Crystal	Space group	Method	Result
Rb2ThCl6	#164	r²SCAN+rVV10	calculated direct gap Eg^dir 5.14 eV
LuRh3B2	P6/mmm	r²SCAN+rVV10	formation energy -0.76 eV atom⁻¹